formula, symmetry, case, functional, remark, result
gas-phase dissociative electron attachment e⁻ + Mo(EtCp)(CO)2 → Mo(EtCp)(CO)⁻ + CO, -, -, PBE0-D3(BJ)//ωB97X-D3(BJ), not checked against measurements; a ground state's spin is unsure, thermodynamic threshold energy at 0 K 1.45 eV
CoF2 on Co/Si-terminated CoSi(100), -, -, r2SCAN+rVV10//rev-vdW-DF2, "the same calculation in rev-vdW-DF2 missed its lab check on binding energies; the energy of spin polarization is rev-vdW-DF2's; some starts fell apart, so it may be short-lived; the slab's lower magnetic state isn't used", harmonic Gibbs free energy of adsorption at 10 Pa and 200 °C -1.30 eV; harmonic Gibbs free energy of adsorption at 10 Pa and 300 °C -1.03 eV; harmonic Gibbs free energy of adsorption at 10 Pa and 400 °C -0.77 eV
bare (-111) surface of monoclinic ZrO2, -, "surface Zr atom (bonded to 5 O, and to Cl of the adsorbate; 0.8 Å below the adsorbate-free surface's top heavy atom) beside reacted AlCl3 (split into AlCl2 (on O and Zr) and Cl (on Zr)), coverage = 0.75/nm2", HSE06 ΔSCF on r2SCAN+rVV10 geometries, "its lab check passed, but had no case like this; other products may be lower; less sure for a transition metal in a compound", ΔBE(Zr 3d5/2) vs. the substrate peak -0.02 eV
gas-phase dissociative ionization e⁻ + MoCl4(OMe) → MoCl4⁺ + OCH3 + 2 e⁻, -, -, r2SCAN-D4//ωB97X-D3(BJ), not checked against measurements, thermodynamic threshold energy at 0 K 10.89 eV
Li2IrIn, F-43m, -, DFT-r2SCAN, not checked against measurements, AFS (sum of spin-up and spin-down) 26.5 Å⁻²; average Fermi velocity 8.91 ×10⁵ m/s; Fermi-level DOS per atom 0.292 states/(eV atom)
wz-ZnO with a cation-site Mg concentration of 16.7%, -, "film orientation (0001), -2% biaxial strain, Zn40Mg8O48 simulation cell, one quasi-random structure", DFT-PBEsol, not checked against measurements, "open-circuit LA velocity along c, vL^D 6.95 km/s"
the reaction SiF2CH3* → SiFCH3* + F* on Si-terminated NiSi2(111), -, -, harmonic transition-state theory on optB88-vdW//rev-vdW-DF2, the same calculation in rev-vdW-DF2 missed its lab check on barriers, "log10(k1/s⁻¹), forward step, T = 200 °C 1.8; log10(k1/s⁻¹), forward step, T = 300 °C 3.6; log10(k1/s⁻¹), forward step, T = 400 °C 4.9; lg(k_rev/s⁻¹) at 300 °C, site-normalised, unit coverages 6.6"
Co, P63/mmc, "randomly located nitrogen interstitial defects (N_i), 6.2 for every 100 sites of the host lattice, starting from ferromagnetic order", DFT-PBEsol, -, approximate Co share of the projected DOS at the Fermi level 99 %; approximate N share of the projected DOS at the Fermi level 1 %
bare (110) face of tungsten, -, "reaction MoCl5 → MoCl4* + Cl* at a full inhibitor layer of 1-hexene (bound by BuCHCH2 → C6H11* + ½ H2; 3.4 per nm²), surface cell area 1.48 nm²", optB88-vdW//r2SCAN+rVV10, "not checked against measurements; other bonds change too; the inhibitors move aside, over an unknown barrier", energy of the adsorbed products relative to the separated reactants -3.44 eV
amorphous SiO2 surface with an OH density of 4.1 nm⁻², -, "reaction O-H* + Hf(MeCp)2Me(OMe) → O-Hf(MeCp)2Me* + MeOH (Hf(MeCp)2Me(OMe) = methoxo(methyl)bis(methylcyclopentadienyl)hafnium) at a full inhibitor layer of bis(dimethylamino)dimethylsilane (bound by SiMe2(NMe2)2 + H* → SiC4H12N* + C2H7N; 2.1 per nm²), surface cell area 1.45 nm²", r2SCAN+rVV10, not checked against measurements; one patch of a glass that a learned potential made; the slab has a lower form, "saddle-point energy relative to the isolated reactants 0.48 eV; energy barrier with respect to the adsorbed state 1.40 eV; inhibitor-induced shift in transition-state energy (inhibited minus uninhibited surface, each at its best site) 1.29 eV; energy of the adsorbed products relative to the separated reactants 0.48 eV; reaction energy from the separated reactants to the separated products 0.78 eV"
adsorbed Al(CH3CH(CH2)CH3)Cl on Al3Ta(110) with Al termination, -, -, rev-vdW-DF2, this method missed its lab check, "formation energy relative to Al(s), CH4(g), HCl(g) and H2(g) 0.31 eV"
"AlN (wurtzite), B content 16.7% and Lu content 16.7% of cation sites", -, "cell and ions relaxed to zero stress, one Al32B8Lu8N48 SQS cell, single ferroelectric domain", r2SCAN+rVV10, not checked against measurements, elastic stiffness C11 306 GPa; elastic stiffness C12 136 GPa; elastic stiffness C13 117 GPa; elastic stiffness C33 272 GPa; elastic stiffness C44 102 GPa
RhSi, P213, "freestanding nanowire (growth direction [111], diameter 0.64 nm), periodic Rh10Si10 cell of 20 atoms, current parallel to the wire, at 300 K", PBEsol + non-self-consistent spin-orbit coupling on rescaled r2SCAN geometries, not checked against measurements, conductance in the ballistic limit (Fermi energy shifted by -0.2 eV) 2.89 G₀; conductance in the ballistic limit (Fermi energy shifted by -0.1 eV) 1.42 G₀; conductance in the ballistic limit (Fermi energy shifted by +0.1 eV) 1.46 G₀; conductance in the ballistic limit (Fermi energy shifted by +0.2 eV) 0.641 G₀
"SiClCH2CHCH2_ad → SiCH2CHCH2_ad + Cl_ad on IrSi (011) (Si-terminated, axes b < a < c)", -, -, rev-vdW-DF2, not checked against measurements, reaction energy with each species adsorbed separately 0.01 eV
zinc-blende SiGe, F-43m, "iron interstitial (Fe_i), an ordered alloy, charge +1, spin 3/2, about C3v symmetry, nucleus: Si with 4 Ge at 2.40 Å, 4.58 Å from the atom with the most spin, mean of 6 alike", DD-PBE0 on HSE06 geometries, -, net spin within the atom's Voronoi cell 0.006 electrons
amorphous indium gallium zinc oxide (In:Ga:Zn = 1:3:2 in atomic ratio) with interstitial hydrogen, -, "Fermi level at the conduction band edge, relative to ½H2", HISS, a learned potential made the glass; not checked against measurements, "standard deviation over samples of the lowest formation energy among all sites, charge +1 0.17 eV; sample-to-sample standard deviation of the defect formation energy at the lowest-energy site (q = -1, only hydride configurations counted at q = -1) 0.18 eV"